First-principles data

- clean tungsten (110) surface, reaction HfCp(NMe2)3 → C11H22HfN3* + H* (by C-H scission; HfCp(NMe2)3 = (cyclopentadienyl)tris(dimethylamido)hafnium) at a full inhibitor layer of 1,3-dimethylimidazol-2-ylidene (bound by IMe → C5H7N2* + ½ H2; 3.4 per nm²), A = 1.48 nm², P = 10 Pa: transition-state theory on rev-vdW-DF2//r²SCAN+rVV10 (remark: not checked against measurements; a product has no bond to the surface, and might desorb; an unconfirmed saddle; with estimated vibrations) log10 of the reverse rate constant in s⁻¹ at 250 °C 2.2
- amorphous Al₂O₃ surface with an OH density of 7.2 nm⁻², reaction [C5H7O2]* + Mo(PhEt)2 → [C5H7O2]Mo(PhEt)* + PhEt (Mo(PhEt)2 = bis(ethylbenzene)molybdenum) at a full inhibitor layer of acetylacetone (enol) (bound by Hacac + OH* → C5H7O2* + H2O; 3.6 per nm²), less one molecule per cell,, A = 1.11 nm², P = 10 Pa: transition-state theory on rev-vdW-DF2//r²SCAN+rVV10 (remark: not checked against measurements; a lower path may exist; from a constrained structure, not a true saddle; one patch of a glass that a learned potential made; the slab has a lower form; with estimated vibrations) log10 of the reverse rate constant in s⁻¹ at 250 °C -4.2, base-10 logarithm of the reactive sticking coefficient, 250 °C -29.9
- amorphous HfO2 with 6.7 OH per nm², reaction O-H* + Hf(OtBu)4 → O-Hf(OtBu)3* + tBuOH (Hf(OtBu)4 = tetrakis(tert-butoxo)hafnium) at a full inhibitor layer of acetylacetone (enol) (bound by Hacac + OH* → C5H7O2* + H2O; 3.3 per nm²), less one molecule per cell,, 1.19 nm² cell, gas at 10 Pa: transition-state theory on ωB97M-V//r²SCAN+rVV10 (remark: not checked against measurements; a surface atom is drawn up, over an unknown barrier; an unconfirmed saddle; one patch of a glass that a learned potential made; with estimated vibrations) log10 of the reverse rate constant in s⁻¹ at 250 °C 8.6, base-10 logarithm of the reactive sticking coefficient, 250 °C -21.7
- bare Ru(0001), reaction NiCp2 → C10H9Ni* + H* (by C-H scission; NiCp2 = bis(cyclopentadienyl)nickel), 1.01 nm² cell, gas at 10 Pa: transition-state theory on rev-vdW-DF2//r²SCAN+rVV10 (remark: this method missed its lab check on sticking probabilities; crowded by its periodic images) log10 of the reverse rate constant in s⁻¹ at 250 °C 6.9, base-10 logarithm of the reactive sticking coefficient, 250 °C 0.0
- amorphous SiO2 with 4.1 OH per nm², reaction O-H* + Hf(MeCp)2Me(OMe) → O-Hf(MeCp)2Me* + MeOH (Hf(MeCp)2Me(OMe) = methoxo(methyl)bis(methylcyclopentadienyl)hafnium) at a full inhibitor layer of trimethoxy(propyl)silane (bound by Si(nPr)(OMe)3 + H* → SiC5H13O2* + CH4O; 2.8 per nm²), less one molecule per cell,, 1.45 nm² cell, gas at 10 Pa: transition-state theory on r²SCAN+rVV10 (remark: not checked against measurements; a spectator ligand has slipped on or left its metal; one patch of a glass that a learned potential made; the slab has a lower form; with estimated vibrations) log10 of the reverse rate constant in s⁻¹ at 250 °C 11.0
- bare TiN(100) slab, reaction Mo(NtBu)2(NMe2)2 → Mo(NtBu)2(NMe2)* + NMe2* (Mo(NtBu)2(NMe2)2 = bis(tert-butylimido)bis(dimethylamido)molybdenum) at a full inhibitor layer of acetylacetone (enol) (bound by Hacac → C5H7O2* + ½ H2; 3.4 per nm²), less one molecule per cell,, A = 1.78 nm², P = 10 Pa: transition-state theory on r²SCAN+rVV10 (remark: not checked against measurements; a product has no bond to the surface, and might desorb; an unconfirmed saddle; with estimated vibrations) log10 of the reverse rate constant in s⁻¹ at 250 °C -5.4
- bare Mo(110), reaction MoOCl4 → MoOCl3* + Cl* at a full inhibitor layer of acetic acid (bound by AcOH → C2H3O* + O* + ½ H2; 3.9 per nm²), 1.54 nm² cell, gas at 10 Pa: transition-state theory on r²SCAN+rVV10 (remark: not checked against measurements; from a constrained structure, not a true saddle; other bonds change too; with estimated vibrations) log10 of the reverse rate constant in s⁻¹ at 400 °C 3.3
- bare Cu(111), reaction [C5H7O2]* + Zr(NMe2)4 → NMe2* + [C5H7O2]Zr(NMe2)3* (Zr(NMe2)4 = tetrakis(dimethylamido)zirconium) at a full inhibitor layer of acetylacetone (enol) (bound by Hacac → C5H7O2* + ½ H2; 2.7 per nm²), 1.48 nm² cell, gas at 10 Pa: transition-state theory on rev-vdW-DF2//r²SCAN+rVV10 (remark: not checked against measurements; a product has no bond to the surface, and might desorb; from a constrained structure, not a true saddle; with estimated vibrations) log10 of the reverse rate constant in s⁻¹ at 250 °C -2.6
- amorphous Si₃N₄ surface with 4.3 NH₂ nm⁻² and 4.3 NH nm⁻², reaction N-H* + Hf(OtBu)4 → N-Hf(OtBu)3* + tBuOH (Hf(OtBu)4 = tetrakis(tert-butoxo)hafnium) at a full inhibitor layer of acetic acid (bound by AcOH + NH2* → C2H3O2* + NH3; 4.3 per nm²), less one molecule per cell,, A = 1.16 nm², P = 10 Pa: transition-state theory on HSE06-D3(BJ)//r²SCAN+rVV10 (remark: not checked against measurements; its edge-sharing tetrahedra may be unusually reactive; one patch of a glass that a learned potential made; the slab has a lower form; with estimated vibrations) log10 of the reverse rate constant in s⁻¹ at 250 °C 9.9, base-10 logarithm of the reactive sticking coefficient, 250 °C -23.2
- OH-covered wurtzite CoO(0001) (5.7 bridging OH/nm²) as a model for the native oxide on Co, reaction Ru(EtCp)2 → C14H17Ru* + H* (by C-H scission; Ru(EtCp)2 = bis(ethylcyclopentadienyl)ruthenium) at a full inhibitor layer of aniline (bound by aniline + OH* → C6H6N* + H2O; 3.6 per nm²), A = 1.40 nm², P = 10 Pa: transition-state theory on HSE06-D3(BJ)//r²SCAN+rVV10 (remark: not checked against measurements; an unconfirmed saddle; other bonds change too; with estimated vibrations) log10 of the reverse rate constant in s⁻¹ at 250 °C 8.8